Within r²SCAN+rVV10, a slab model of the monoclinic ZrO2 (-111) surface (P21/c, free-standing, 6 cation layers) (bare, doped with 1 Ti for Zr per 44 Å² cell, dopants in the second cation layer) (remark: not checked against measurements) is found to have a mean effective co-ordination number of titanium of 5.4, an average Ti–ligand distance in the first coordination shell of 1.995 Å, an average net Bader charge per Ti atom of 2.33 e and an average change in host bond vectors far from the dopant sites of 0.01 Å. a Pca2_1 Hf0.5Zr0.5O2 (100) slab in vacuum (6 cation layers) (polar axis c, Hf and Zr in alternate planes, 1×2 cell, bare, doped with 1 Ti for Hf per 51 Å² cell, dopants in the outermost cation layer at the face with the lower vacuum level before doping) was studied in r²SCAN+rVV10 (remark: not checked against measurements), where its mean effective co-ordination number of titanium equals 4.3, its average Ti–ligand distance in the first coordination shell equals 1.872 Å, its average net Bader charge per Ti atom equals 2.24 e and its average change in host bond vectors far from the dopant sites equals 0.01 Å.